First-principles data

Q: What does r2SCAN+U give for YCoO3 (Pnma) (at 300 K)?
A: The phonon frequency below which 50% of the heat is carried is 84 cm⁻¹ and the phonon frequency below which 90% of the heat is carried is 250 cm⁻¹.

Q: What does DFT-r2SCAN give for RhAsP (No. 14) (T = 300 K)?
A: The phonon frequency below which 50% of the heat is carried is 91 cm⁻¹ and the phonon frequency below which 90% of the heat is carried is 162 cm⁻¹.

Q: What does DFT-r2SCAN give for ScBa₂AsO₆ (No. 225) (T = 600 K)?
A: The phonon frequency below which 50% of the heat is carried is 73 cm⁻¹ and the phonon frequency below which 90% of the heat is carried is 216 cm⁻¹.

Task: estimate the DFT-r2SCAN result for ULu₆O₁₂ (No. 148) (T = 300 K).
Answer: phonon frequency below which 50% of the heat is carried 43 cm⁻¹ and phonon frequency below which 90% of the heat is carried 128 cm⁻¹

Task: estimate the r2SCAN+rVV10 result for Ag₃Gd₂CsSe₅ (No. 63) (T = 300 K).
Answer: phonon frequency below which 50% of the heat is carried 27 cm⁻¹ and phonon frequency below which 90% of the heat is carried 64 cm⁻¹

Q: What does r2SCAN+U give for MoZrO₄ (No. 12) (T = 600 K)?
A: The phonon frequency below which 50% of the heat is carried is 98 cm⁻¹ and the phonon frequency below which 90% of the heat is carried is 267 cm⁻¹.

Task: estimate the DFT-r2SCAN result for Ti4GeSi3 (P21/m) (at 300 K).
Answer: phonon frequency below which 50% of the heat is carried 91 cm⁻¹ and phonon frequency below which 90% of the heat is carried 193 cm⁻¹

Task: estimate the r2SCAN+rVV10 result for Ba₃Sb₂O (No. 55) (T = 300 K).
Answer: phonon frequency below which 50% of the heat is carried 32 cm⁻¹ and phonon frequency below which 90% of the heat is carried 81 cm⁻¹